Computed values

Crystal; Symmetry; Functional; Remark; Alloy formation enthalpy from the Pm parent compounds GeSi5N8 and GeSn5N8 [meV atom⁻¹]
ordered Ge0.5Sn0.5Si2N4; Pm, #6; WC; doubtful: it includes the strain energy of another functional's geometry; 90.97